DFT results

* wurtzite aluminum nitride (space group P63mc), Al-on-N antisite defect (Al_N), charge +3, spin 1/2, about C1 symmetry, nucleus: Al with 3 N at 1.79 to 1.94 Å and 1 Al at 2.31 Å, 2.31 Å from the atom with the most spin: r2SCAN on HSE06 geometries (remark: this charge is never the stable one) aluminum-27 nuclear quadrupole coupling eQV_zz/h -18.1 MHz, net unpaired spin inside the atomic Voronoi polyhedron 0.186 electrons
* α-alumina (space group R-3c), complex of a C-for-Al substitution and the Al vacancy (C_Al–V_Al), charge 0, spin 1, about C1 symmetry, nucleus: Al with 6 O at 1.81 to 2.05 Å, 4.23 Å from the atom with the most spin: r2SCAN on HSE06 geometries (remark: the ground state is unsure) aluminum-27 nuclear quadrupole coupling eQV_zz/h 5.44 MHz, net unpaired spin inside the atomic Voronoi polyhedron -0.006 electrons